clean NiAl(110) slab, surface Ni atom (bonded to 6 Al and 4 Ni, and to 2 O of the adsorbate; 0.2 Å below the adsorbate-free surface's top heavy atom) beside reacted O3 (split into 3 × O (on Al and Ni)), adsorption density 1.08 nm⁻² by r2SCAN ΔSCF on r2SCAN+rVV10 geometries (remark: its lab check passed, but had no case like this; other products may be lower) -> core-level Ni 2p3/2 binding energy (from the Fermi level, calibrated to one measured line) 852.31 eV, core-level Ni 2p3/2 binding-energy shift (relative to the substrate's own line) -0.56 eV, initial-state part of the Ni 2p3/2 shift (relative to the substrate's own line) -0.13 eV, final-state (screening) part of the Ni 2p3/2 shift (relative to the substrate's own line) -0.43 eV